DFT results

β-gallium sesquioxide, As_Ga center, charge +2, on the Ga site with 4 O at 1.84 to 1.87 Å, atom: Ga with 4 O at 1.82 to 1.93 Å, 3.1 Å from the defect | r²SCAN ΔSCF (remark: such values missed their lab check, which had only other elements) | Ga 2p core-level shift relative to the same site in the perfect crystal: 1.01 eV | Ga 2p core-level shift with respect to the site-averaged pristine bulk value: 1.06 eV | initial-state Ga 2p binding-energy shift with respect to the corresponding site in the pristine crystal: 1.02 eV | ΔEB(Ga 2p) due to final-state effects (vs. the same site in the pristine host): -0.01 eV
amorphous-phase InGaZnO4, Ga atom (with a share of the trapped electrons; neighbours O at 1.83, 1.89 and 1.91 Å; nearest metal In at 2.66 Å; 1.68 Å from the defect) at an O vacancy (charge 0; the missing O was bonded to 1 In, 1 Ga and 1 Zn; nearest metals In at 1.6 Å, Ga at 1.7 Å, Zn at 2.2 Å, Zn at 3.0 Å and Ga at 3.6 Å) | LAK ΔSCF on r²SCAN geometries (remark: not checked against measurements; a learned potential made the glass) | EB(Ga 2p) − ⟨EB(Ga 2p, defect-free film)⟩: 0.02 eV
a-InGaO (In:Ga = 3:1), Ga atom (neighbours O at 1.83, 1.87, 1.89, 1.89 and 2.21 Å; nearest metal In at 2.82 Å), pristine, quenched model 4 | r²SCAN ΔSCF (remark: not checked against measurements; a learned potential made the glass) | EB(Ga 2p) − ⟨EB(Ga 2p, defect-free film)⟩: 0.04 eV
a-InGaZnO (In:Ga:Zn = 1:3:2), Ga atom (neighbours O at 1.87, 1.88 and 1.89 Å; H at 1.56 Å; nearest metal Ga at 2.97 Å; 1.56 Å from the defect) at an O vacancy holding one H (charge +1; as H on metal; the missing O was bonded to 1 In, 1 Ga and 2 Zn; nearest metals Ga at 1.7 Å, Zn at 2.1 Å, Zn at 2.3 Å, In at 2.8 Å and Ga at 3.5 Å) | LAK ΔSCF on r²SCAN geometries (remark: not checked against measurements; a learned potential made the glass; without the cell's charged background, about 0.2 eV higher per unit of positive charge) | EB(Ga 2p) − ⟨EB(Ga 2p, defect-free film)⟩: 0.74 eV
amorphous HfO2/amorphous In3GaZn2O8 heterostructure, Ga atom (bonded to 4 O at 1.82 to 1.86 Å; 6.9 Å into the amorphous In3GaZn2O8 from the interface) in a stack | PBEsol ΔSCF on HSE06 geometries (remark: atoms' shifts narrowly missed their lab check; one small model of the interface) | Ga 2p XPS peak shift towards higher binding energy from the average position inside the amorphous In3GaZn2O8: -0.15 eV | Ga 2p BE shift due to initial-state effects, relative to the average BE inside the a-In3GaZn2O8 layer: -0.12 eV | ΔBE(Ga 2p) from final-state screening (vs. a-In3GaZn2O8 interior average): -0.03 eV
a-InGaO (In:Ga = 1:5), Ga atom (neighbours O at 1.91, 1.92, 2.02, 2.09 and 2.25 Å; H at 1.66 Å; nearest metal Ga at 3.02 Å; 1.66 Å from the defect) at interstitial H (charge -1; as H on metal; nearest metals Ga at 1.7 Å, In at 2.3 Å, Ga at 2.5 Å, In at 2.8 Å and In at 3.1 Å) | LAK ΔSCF on r²SCAN geometries (remark: not checked against measurements; a learned potential made the glass; usually not the lowest form at this charge; without the cell's charged background, about 0.2 eV higher per unit of positive charge) | EB(Ga 2p) − ⟨EB(Ga 2p, defect-free film)⟩: -0.55 eV
a-InGaZnO (In:Ga:Zn = 4:2:3), Ga atom (neighbours O at 1.79, 1.81, 1.87 and 1.88 Å; nearest metal Ga at 2.94 Å; 2.78 Å from the defect) at interstitial H (charge +1; as a hydroxyl; nearest metals Zn at 2.5 Å, Zn at 2.5 Å, In at 2.5 Å, Ga at 2.8 Å and Ga at 2.8 Å) | r²SCAN ΔSCF (remark: not checked against measurements; a learned potential made the glass; without the cell's charged background, about 0.2 eV higher per unit of positive charge) | EB(Ga 2p) − ⟨EB(Ga 2p, defect-free film)⟩: 0.09 eV
a-InGaZnO (In:Ga:Zn = 1:2:1), Ga atom (neighbours O at 1.84, 1.87, 2.02 and 2.08 Å; H at 1.60 Å; nearest metal Ga at 3.08 Å; 1.6 Å from the defect) at interstitial H (charge -1; as H on metal; nearest metals Ga at 1.6 Å, Ga at 2.4 Å, Ga at 2.7 Å, Ga at 2.8 Å and Zn at 3.4 Å) | LAK ΔSCF on r²SCAN geometries (remark: not checked against measurements; a learned potential made the glass; usually not the lowest form at this charge; without the cell's charged background, about 0.2 eV higher per unit of positive charge) | EB(Ga 2p) − ⟨EB(Ga 2p, defect-free film)⟩: -0.50 eV
wurtzite gallium mononitride, W_i center, charge +4, atom: Ga with 4 N at 1.84 to 2.14 Å, 1 W at 2.42 Å and 3 Ga at 2.59 to 2.70 Å, 2.4 Å from the defect | r²SCAN ΔSCF (remark: such values missed their lab check, which had only other elements) | Ga 2p XPS chemical shift relative to the defect-free host: 2.00 eV | initial-state Ga 2p binding-energy shift with respect to the pristine crystal: 2.34 eV | final-state contribution to the Ga 2p core-level shift relative to the perfect crystal: -0.34 eV
a-GaZnO (Ga:Zn = 5:1), Ga atom (neighbours O at 1.81, 1.82 and 1.84 Å; H at 1.56 Å; nearest metal Ga at 2.81 Å; 1.56 Å from the defect) at an O vacancy holding two H (charge +2; as one H on metal and a hydroxyl; the missing O was bonded to 3 Ga; nearest metals Ga at 1.8 Å, Ga at 1.9 Å, Ga at 2.2 Å, Ga at 3.4 Å and Ga at 3.7 Å) | HSE06 ΔSCF on r²SCAN geometries (remark: not checked against measurements; a learned potential made the glass; without the cell's charged background, about 0.2 eV higher per unit of positive charge) | EB(Ga 2p) − ⟨EB(Ga 2p, defect-free film)⟩: 0.48 eV
a-InGaZnO (In:Ga:Zn = 2:1:1), Ga atom (neighbours O at 1.82, 1.85 and 1.92 Å; H at 1.61 Å; nearest metal Zn at 2.79 Å; 1.61 Å from the defect) at an O vacancy holding one H (charge +1; as H on metal; the missing O was bonded to 1 Ga and 2 Zn; nearest metals Ga at 1.9 Å, Zn at 2.0 Å, Zn at 2.8 Å, Zn at 3.0 Å and Zn at 3.3 Å) | LAK ΔSCF on r²SCAN geometries (remark: not checked against measurements; a learned potential made the glass; without the cell's charged background, about 0.2 eV higher per unit of positive charge) | EB(Ga 2p) − ⟨EB(Ga 2p, defect-free film)⟩: 0.59 eV
Al2O3 on cation-terminated In0.5Ga0.5As(001), Ga atom (bonded to 1 H at 1.57 Å, 1 O at 1.86 Å and 2 As at 2.48 to 2.59 Å; 0.5 Å into the In0.5Ga0.5As from the interface) in a stack | r²SCAN ΔSCF on HSE06 geometries (remark: atoms' shifts narrowly missed their lab check; one small model of the interface; the alloy is an ordered stand-in) | ΔBE(Ga 2p) vs. the In0.5Ga0.5As interior mean: -0.40 eV
amorphous In-Ga-Zn oxide (In:Ga:Zn = 2:3:1), Ga atom (neighbours O at 1.79, 1.80, 1.87 and 1.91 Å; nearest metal Zn at 2.93 Å; 2.42 Å from the defect) at interstitial H (charge +1; as a hydroxyl; nearest metals Ga at 2.4 Å, Ga at 2.5 Å, Ga at 2.8 Å, Ga at 2.8 Å and In at 3.2 Å) | r²SCAN ΔSCF (remark: not checked against measurements; a learned potential made the glass; without the cell's charged background, about 0.2 eV higher per unit of positive charge) | EB(Ga 2p) − ⟨EB(Ga 2p, defect-free film)⟩: 0.48 eV
a-InGaZnO (In:Ga:Zn = 3:1:2), Ga atom (with a share of the trapped electrons; neighbours O at 1.86, 1.88 and 1.97 Å; nearest metal In at 2.59 Å; 2.98 Å from the defect) at an O vacancy holding one H (charge -1; as H on metal; the missing O was bonded to 2 In and 1 Ga; nearest metals In at 2.0 Å, In at 2.3 Å, Ga at 2.4 Å, Ga at 3.0 Å and Zn at 3.5 Å) | HSE06 ΔSCF on r²SCAN geometries (remark: not checked against measurements; a learned potential made the glass; metals trap two of the electrons, and in HSE06 such forms are almost never as stable as charge +1; without the cell's charged background, about 0.2 eV higher per unit of positive charge) | EB(Ga 2p) − ⟨EB(Ga 2p, defect-free film)⟩: -0.38 eV
amorphous In-Ga-Zn oxide (In:Ga:Zn = 1:1:4), Ga atom (neighbours O at 1.83, 1.83 and 1.85 Å; H at 1.69 Å; nearest metal Zn at 2.91 Å; 1.69 Å from the defect) at an O vacancy holding two H (charge +2; as one H on metal and a hydroxyl; the missing O was bonded to 1 Ga and 2 Zn; nearest metals Ga at 1.8 Å, Zn at 1.9 Å, Zn at 2.9 Å, Ga at 3.3 Å and Zn at 3.4 Å) | HSE06 ΔSCF on r²SCAN geometries (remark: not checked against measurements; a learned potential made the glass; without the cell's charged background, about 0.2 eV higher per unit of positive charge) | EB(Ga 2p) − ⟨EB(Ga 2p, defect-free film)⟩: 0.56 eV
GaN with SiO2 films on its polar faces, Ga atom (bonded to 3 N at 1.87 to 1.88 Å; 2.4 Å from the defect's centre; 5.7 Å into the GaN from the interface at the Ga face (0001) of GaN) (the lower in binding energy of 2 such) at an N vacancy (charge +3; 5.9 Å into the GaN from the interface at the N face (000-1) of GaN) in a stack | r²SCAN ΔSCF on HSE06 geometries (remark: atoms' shifts narrowly missed their lab check; one small model of the interface; not converged with the cell's size) | ΔBE(Ga 2p) vs. the interior average of defect-free GaN: 1.69 eV